r2SCAN+rVV10 run on a-SiO₂ with a free-OH surface coverage of 1.4 groups/nm², etch step (*O)2Si(OH)2 + H2O(g) + H2O(g) → (*O)Si(OH)3 + *OH + H2O(g) (H2O breaking the Si-O back bond, with a second H2O as the proton's relay; once the site has reacted with 1 H2O), reaction site: Si, initial bonds to O: 1.61, 1.63, 1.63 and 1.64 Å, bond broken: 1.61 Å, cell area: 1.45 nm² (remark: not checked against measurements; a better way to the gas may need less; one patch of a glass that a learned potential made; one site of one small amorphous model; the surface is metastable, as it has a lower form) finished: desorption energy E_des of the volatile product = 0.45 eV